Q: What does transition-state theory on HSE06-D3(BJ)//r²SCAN+rVV10 give for the reaction Ru(EtCp)* + H2 → RuH* + EtCpH on amorphous MoO3 with 4.1 OH per nm² (a model of molybdenum's native oxide), carrying the product of O-H* + Ru(EtCp)(NC4H4) → O-Ru(EtCp)* + pyrrole (at a gas pressure of 10 Pa, in a 1.46 nm² simulation cell) (remark: not checked against measurements; from a constrained structure, not a true saddle; one patch of a glass that a learned potential made; the precursor's own reaction is doubtful; with estimated vibrations)?
A: The log10 of the rate constant of the reaction from the adsorbed state in s⁻¹ (250 °C) is 6.4.

Task: estimate the transition-state theory on rev-vdW-DF2//r²SCAN+rVV10 result for the reaction Hf(NEtMe)4 → Hf(NEtMe)3* + NEtMe* (Hf(NEtMe)4 = tetrakis(ethylmethylamido)hafnium) on Ru(0001), with a full layer of H in fcc hollows (1.01 nm² cell, gas at 10 Pa) (remark: this method missed its lab check on sticking probabilities; a lower path may exist; another reaction may be faster; crowded by its periodic images; with estimated vibrations).
Answer: log10 of the rate constant of the reaction from the adsorbed state in s⁻¹ (250 °C) -3.6

Q: What does transition-state theory on optB88-vdW//r²SCAN+rVV10 give for the reaction Ru(EtCp)2 → Ru(EtCp)* + EtCp* (Ru(EtCp)2 = bis(ethylcyclopentadienyl)ruthenium) at a full inhibitor layer of (dimethylamino)dimethyl(octyl)silane (bound by SiMe2(nOct)(NMe2) → SiC12H28N* + ½ H2; 1.3 per nm²) on clean Cu(111) surface (at a gas pressure of 10 Pa, in a 1.48 nm² simulation cell) (remark: not checked against measurements; a surface atom is drawn up, over an unknown barrier; from a constrained structure, not a true saddle; with estimated vibrations)?
A: The log10 of the rate constant of the reaction from the adsorbed state in s⁻¹ (250 °C) is -17.8.

Task: estimate the transition-state theory on optB88-vdW//r²SCAN+rVV10 result for the reaction [C6H5N]H* + Zr(NMe2)4 → [C6H5N]Zr(NMe2)3* + HNMe2 (Zr(NMe2)4 = tetrakis(dimethylamido)zirconium) at a full inhibitor layer of aniline (bound by aniline + OH* → C6H6N* + H2O; 2.3 per nm²), less one molecule per cell, on hydroxylated monoclinic ZrO2(-111), with 4.5 bridging OH per nm² (1.33 nm² cell, gas at 10 Pa) (remark: not checked against measurements; with estimated vibrations).
Answer: log10 of the rate constant of the reaction from the adsorbed state in s⁻¹ (250 °C) 1.3

Task: estimate the transition-state theory on optB88-vdW//r²SCAN+rVV10 result for the reaction HfCl4 → HfCl3* + Cl* at a full inhibitor layer of butylsilane (bound by SiH3(nBu) → SiC4H11* + ½ H2; 4.7 per nm²), less one molecule per cell, on clean W(110) surface (at a gas pressure of 10 Pa, in a 1.48 nm² simulation cell) (remark: not checked against measurements; from a constrained structure, not a true saddle; the reference layer relaxed to a lower form; the top may be a constrained point on the way into the layer; with estimated vibrations).
Answer: log10 of the rate constant of the reaction from the adsorbed state in s⁻¹ (250 °C) 5.2

Task: estimate the transition-state theory on ωB97M-V//r²SCAN+rVV10 result for the reaction O-H* + Hf(NMe2)4 → O-Hf(NMe2)3* + HNMe2 (Hf(NMe2)4 = tetrakis(dimethylamido)hafnium) at a full inhibitor layer of 1,2-ethanedithiol (bound by ethanedithiol + OH* → C2H5S2* + H2O; 3.3 per nm²) on amorphous HfO2 surface with an OH density of 6.7 nm⁻² (at a gas pressure of 10 Pa, in a 1.19 nm² simulation cell) (remark: not checked against measurements; from a constrained structure, not a true saddle; one patch of a glass that a learned potential made; with estimated vibrations).
Answer: log10 of the rate constant of the reaction from the adsorbed state in s⁻¹ (250 °C) -5.1

Task: estimate the transition-state theory on HSE06-D3(BJ)//r²SCAN+rVV10 result for the reaction OH* + Si(nBu)(OH)3 → C4H11O3Si* + H2O (Si(nBu)(OH)3 = butyltrihydroxysilane) on amorphous SiO2 surface with an OH density of 4.1 nm⁻² (at a gas pressure of 10 Pa, in a 1.45 nm² simulation cell) (remark: r2SCAN+rVV10 missed its lab check on sticking probabilities; a higher saddle may lie on the way; one patch of a glass that a learned potential made; the adsorbed and transition states count from slightly different forms of the surface; the reference surface relaxed to a lower form; the slab has a lower form).
Answer: log10 of the rate constant of the reaction from the adsorbed state in s⁻¹ (250 °C) -1.5

Q: What does transition-state theory on ωB97M-V//r²SCAN+rVV10 give for the reaction N-H* + Ru(EtCp)2 → N-Ru(EtCp)* + EtCpH (Ru(EtCp)2 = bis(ethylcyclopentadienyl)ruthenium) on β-Si3N4(0001) slab with coverages of 6.0 nm⁻² for Si-H and 6.0 nm⁻² for NH (at a gas pressure of 10 Pa, in a 1.50 nm² simulation cell) (remark: r2SCAN+rVV10 missed its lab check on sticking probabilities; with estimated vibrations)?
A: The log10 of the rate constant of the reaction from the adsorbed state in s⁻¹ (250 °C) is -20.7.

Task: estimate the transition-state theory on optB88-vdW//r²SCAN+rVV10 result for the reaction [C11H19O2]* + Ru(tmm)(CO)3 → [C11H19O2]Ru(tmm)(CO)2* + CO (Ru(tmm)(CO)3 = tricarbonyl(trimethylenemethane)ruthenium) at a full inhibitor layer of 2,2,6,6-tetramethyl-3,5-heptanedione (enol) (bound by Hthd → C11H19O2* + ½ H2; 1.7 per nm²) on clean TiN(100) (at a gas pressure of 10 Pa, in a 1.78 nm² simulation cell) (remark: not checked against measurements; from a constrained structure, not a true saddle; with estimated vibrations).
Answer: log10 of the rate constant of the reaction from the adsorbed state in s⁻¹ (250 °C) -31.5

Q: What does transition-state theory on HSE06-D3(BJ)//r²SCAN+rVV10 give for the reaction Ru(dmbd)(CO)2* + H2 → Ru(dmbd)(CO)(H2)* + CO on wurtzite CoO(0001) with 5.7 bridging OH per nm² (a model of cobalt's native oxide), carrying the product of Ru(dmbd)(CO)3 → Ru(dmbd)(CO)2* + CO (at a gas pressure of 10 Pa, in a 1.40 nm² simulation cell) (remark: not checked against measurements; a higher saddle may lie on the way; a lower path may exist; other bonds change too; the ligand could probably leave far faster unaided; with estimated vibrations)?
A: The log10 of the rate constant of the reaction from the adsorbed state in s⁻¹ (250 °C) is -5.1.

Q: What does transition-state theory on ωB97M-V//r²SCAN+rVV10 give for the reaction O-[C5H10F3Si]* + MoO2Cl2 → O-MoO2Cl* + [C5H10F3Si]Cl at a full inhibitor layer of (dimethylamino)dimethyl(3,3,3-trifluoropropyl)silane (bound by SiMe2(C2H4CF3)(NMe2) + H* → SiC5H10F3* + C2H7N; 1.8 per nm²), less one molecule per cell, on amorphous Al2O3 with 7.2 OH per nm² (1.11 nm² cell, gas at 10 Pa) (remark: not checked against measurements; one patch of a glass that a learned potential made; the slab has a lower form; with estimated vibrations)?
A: The log10 of the rate constant of the reaction from the adsorbed state in s⁻¹ (400 °C) is 0.8.

Q: What does transition-state theory on rev-vdW-DF2//r²SCAN+rVV10 give for the reaction Ru(acac)2(CO)2 → Ru(acac)(CO)2* + acac* (Ru(acac)2(CO)2 = bis(acetylacetonato)dicarbonylruthenium) on clean Pt(111) surface (at a gas pressure of 10 Pa, in a 1.67 nm² simulation cell) (remark: this method missed its lab check on sticking probabilities; a higher saddle may lie on the way; its electronic state is in doubt; the adsorbed molecule has a nearly broken bond; the saddle may be that of another motion; with estimated vibrations)?
A: The log10 of the rate constant of the reaction from the adsorbed state in s⁻¹ (250 °C) is 5.2.

Task: estimate the transition-state theory on optB88-vdW//r²SCAN+rVV10 result for the reaction MoOF3* + H2 → MoHF3(OH)* on amorphous WO3 with 4.1 OH per nm² (a model of tungsten's native oxide), carrying the product of O-H* + MoOF4 → O-MoOF3* + HF (1.46 nm² cell, gas at 10 Pa) (remark: not checked against measurements; from a constrained structure, not a true saddle; one patch of a glass that a learned potential made; the precursor's own reaction is doubtful; with estimated vibrations).
Answer: log10 of the rate constant of the reaction from the adsorbed state in s⁻¹ (250 °C) -9.7

Task: estimate the transition-state theory on ωB97M-V//r²SCAN+rVV10 result for the reaction O-H* + SiMe3(NMe2) → O-SiMe3* + HNMe2 (SiMe3(NMe2) = (dimethylamino)trimethylsilane) on amorphous Ta2O5 with 4.7 OH per nm² (1.27 nm² cell, gas at 10 Pa) (remark: r2SCAN+rVV10 missed its lab check on sticking probabilities; a lower path may exist; one patch of a glass that a learned potential made; the slab has a lower form).
Answer: log10 of the rate constant of the reaction from the adsorbed state in s⁻¹ (250 °C) 5.7, log10 of the reverse rate constant in s⁻¹ (250 °C) 1.6 and log10 of the reaction probability per collision (250 °C) -1.4

Q: What does transition-state theory on rev-vdW-DF2//r²SCAN+rVV10 give for the reaction Hf(NMe2)4 → Hf(NMe2)3* + NMe2* (Hf(NMe2)4 = tetrakis(dimethylamido)hafnium) at a full inhibitor layer of aniline (bound by aniline → C6H6N* + H*; 3.6 per nm²), less one molecule per cell, on clean (111) face of CoSi2 exposing a Si-Co-Si triple layer (at a gas pressure of 10 Pa, in a 1.10 nm² simulation cell) (remark: not checked against measurements; from a constrained structure, not a true saddle; with estimated vibrations)?
A: The log10 of the rate constant of the reaction from the adsorbed state in s⁻¹ (250 °C) is -20.0.

Task: estimate the transition-state theory on optB88-vdW//r²SCAN+rVV10 result for the reaction MoO2Cl2 → MoO2Cl* + Cl* at a full inhibitor layer of pyridine (bound by pyridine → C5H4N* + ½ H2; 5.2 per nm²) on distorted bare cubic TaN(100) surface (at a gas pressure of 10 Pa, in a 1.54 nm² simulation cell) (remark: not checked against measurements; the adsorbed precursor is ionized, so this holds only at about one per cell; the ideal slab's distortion is peculiar to this cell; the reference layer relaxed to a lower form; with estimated vibrations).
Answer: log10 of the rate constant of the reaction from the adsorbed state in s⁻¹ (400 °C) -11.5

Q: What does transition-state theory on optB88-vdW//r²SCAN+rVV10 give for the reaction SiMe3(NMe2) → SiMe3* + NMe2* (SiMe3(NMe2) = (dimethylamino)trimethylsilane) on clean Rh(111) surface (at a gas pressure of 10 Pa, in a 0.99 nm² simulation cell) (remark: r2SCAN+rVV10 missed its lab check on sticking probabilities; from a constrained structure, not a true saddle; its electronic state is in doubt; r2SCAN+rVV10's magnetism here may be an artefact; with estimated vibrations)?
A: The log10 of the rate constant of the reaction from the adsorbed state in s⁻¹ (250 °C) is 10.5.

Q: What does transition-state theory on optB88-vdW//r²SCAN+rVV10 give for the reaction [C2H3O2]* + Ru(EtCp)2 → EtCp* + [C2H3O2]Ru(EtCp)* (Ru(EtCp)2 = bis(ethylcyclopentadienyl)ruthenium) at a full inhibitor layer of acetic acid (bound by AcOH + OH* → C2H3O2* + H2O; 3.8 per nm²), less one molecule per cell, on disordered RuO2 layer on Ru(0001), with 3.8 OH per nm² (a model of ruthenium's native oxide) (at a gas pressure of 10 Pa, in a 1.57 nm² simulation cell) (remark: not checked against measurements; from a constrained structure, not a true saddle; its electronic state is in doubt; one patch of a glass that a learned potential made; the reference layer relaxed to a lower form; with estimated vibrations)?
A: The log10 of the rate constant of the reaction from the adsorbed state in s⁻¹ (250 °C) is -8.2.

Q: What does transition-state theory on HSE06-D3(BJ)//r²SCAN+rVV10 give for the reaction RuO4 → RuO3(H)* + O(H)* (in which its Ru-O bond parts, with what it took from the surface in brackets) on SiC (4H polytype, (0001) surface, one H bound to each top Si) (at a gas pressure of 10 Pa, in a 0.98 nm² simulation cell) (remark: r2SCAN+rVV10 missed its lab check on sticking probabilities; on the hexagonally stacked one of this polytype's two terraces)?
A: The log10 of the rate constant of the reaction from the adsorbed state in s⁻¹ (250 °C) is 8.2.

Task: estimate the transition-state theory on r²SCAN+rVV10 result for the reaction [C5H7O2]* + Hf(NMe2)4 → NMe2* + [C5H7O2]Hf(NMe2)3* (Hf(NMe2)4 = tetrakis(dimethylamido)hafnium) at a full inhibitor layer of acetylacetone (enol) (bound by Hacac → C5H7O2* + H*; 2.6 per nm²) on bare C54-TiSi2(001) (1.57 nm² cell, gas at 10 Pa) (remark: not checked against measurements; from a constrained structure, not a true saddle; the slab has a lower form; with estimated vibrations).
Answer: log10 of the rate constant of the reaction from the adsorbed state in s⁻¹ (250 °C) -8.8

Task: estimate the transition-state theory on HSE06-D3(BJ)//r²SCAN+rVV10 result for the reaction Hf(NEtMe)4 → Hf(NEtMe)3* + NEtMe* (opening one of the surface's Si-Si bonds; Hf(NEtMe)4 = tetrakis(ethylmethylamido)hafnium) on Si(100)-(2×1), with one Cl on each dimer atom (1.18 nm² cell, gas at 10 Pa) (remark: r2SCAN+rVV10 missed its lab check on sticking probabilities; a higher saddle may lie on the way; a lower path may exist; an electron probably moves on adsorption; crowded by its periodic images; with estimated vibrations).
Answer: log10 of the rate constant of the reaction from the adsorbed state in s⁻¹ (250 °C) -21.6

Task: estimate the transition-state theory on optB88-vdW//r²SCAN+rVV10 result for the reaction MoO2Cl2 → MoO2Cl* + Cl* at a full inhibitor layer of butanethiol (bound by BuSH → C4H9S* + H*; 4.4 per nm²), less one molecule per cell, on clean NiSi(010) (Pnma setting, b the shortest axis) (at a gas pressure of 10 Pa, in a 1.13 nm² simulation cell) (remark: not checked against measurements; from a constrained structure, not a true saddle; the reference layer relaxed to a lower form; the slab has a lower form; the top may be a constrained point on the way into the layer; with estimated vibrations).
Answer: log10 of the rate constant of the reaction from the adsorbed state in s⁻¹ (400 °C) 10.1

Q: What does transition-state theory on optB88-vdW//r²SCAN+rVV10 give for the reaction Ge-H* + Hf(NMe2)4 → Ge-Hf(NMe2)3* + HNMe2 (Hf(NMe2)4 = tetrakis(dimethylamido)hafnium) on Si0.5Ge0.5(100), with OH on each dimer's Si and H on its Ge, on alternate sides of the row (1.22 nm² cell, gas at 10 Pa) (remark: r2SCAN+rVV10 missed its lab check on sticking probabilities; one random arrangement of the alloy; with estimated vibrations)?
A: The log10 of the rate constant of the reaction from the adsorbed state in s⁻¹ (250 °C) is 8.5.